Calculated properties

1. MoRuN2 (Cmc21), -2% biaxial strain in the (001) plane: DFT-PBE average DOS within approximately ±0.4 eV of the Fermi level 0.542 states/eV per atom, energy difference ΔE with respect to the unstrained lattice 13.00 meV/atom, avg. in-plane stress (+ = tension) -10.57 GPa
2. Au4CuAgSn6 (P3m1), under uniaxial strain of +1% in the [0001] direction: DFT-PBEsol average DOS within approximately ±0.4 eV of the Fermi level 0.343 states/eV per atom, uniaxial stress σ (positive in tension) 1.286 GPa
3. monoclinic Fe3Se4 (C2/m), spins ferromagnetic: DFT-PBE average DOS within approximately ±0.4 eV of the Fermi level 0.881 states/eV per atom, DOS spin polarization near E_F -36.88 %, maximum site-projected spin moment 1.784 Bohr magnetons; vs expt.: Fe3Se4 (monoclinic, pseudo NiAs type, C2/m): ordered moment 2.27 μB (powder, for Fe, 4.2 K, Fe(2) site, 4(i), neutron diffraction)
4. Ti8Mo4CN3 (P-3m1): WC average DOS within approximately ±0.4 eV of the Fermi level 0.896 states/eV per atom
5. TaW2Mo (C2/m), C2/m order with 44% unlike pairs: DFT-r2SCAN average DOS within approximately ±0.4 eV of the Fermi level 0.411 states/eV per atom
6. NbW2ReS8 (Pmm2), (010) plane strained biaxially by -2.4%: rev-vdW-DF2 average DOS within approximately ±0.4 eV of the Fermi level 0.394 states/eV per atom, avg. in-plane stress (+ = tension) -5.416 GPa
7. delta′-NbN (P63/mmc): r2SCAN+rVV10 average DOS within approximately ±0.4 eV of the Fermi level 0.296 states/eV per atom
8. HfTi3Si8 (Amm2), (100) biaxial strain, ε_∥ = -3%, ε_⊥ = 0: DFT-PBEsol average DOS within approximately ±0.4 eV of the Fermi level 0.252 states/eV per atom, energy difference ΔE with respect to the unstrained lattice 29.05 meV/atom, avg. in-plane stress (+ = tension) -10.85 GPa
9. Mo3ReS8 (Pmm2): LAK average DOS within approximately ±0.4 eV of the Fermi level 0.225 states/eV per atom
10. CuSn5O6 (P4mm): DFT (LDA) average DOS within approximately ±0.4 eV of the Fermi level 0.146 states/eV per atom
11. NbMoN2 (Pnnm): DFT-PBEsol average DOS within approximately ±0.4 eV of the Fermi level 0.431 states/eV per atom
12. W3MoSi8 (Cmmm): DFT-r2SCAN (remark: doubtful: the average over energy may be far from the value at the Fermi level itself, and can even change the other way) average DOS within approximately ±0.4 eV of the Fermi level 0.092 states/eV per atom
13. TiS2 (titanium disulfide) (Pa-3): DFT-PBEsol average DOS within approximately ±0.4 eV of the Fermi level 0.534 states/eV per atom
14. ZrWAlC (P-6m2): DFT-r2SCAN average DOS within approximately ±0.4 eV of the Fermi level 0.500 states/eV per atom
15. Ni3B (trinickel boride) (Pnma): DFT-r2SCAN average DOS within approximately ±0.4 eV of the Fermi level 0.852 states/eV per atom
16. Sn3MoS2Se6 (P3m1): rev-vdW-DF2 average DOS within approximately ±0.4 eV of the Fermi level 0.422 states/eV per atom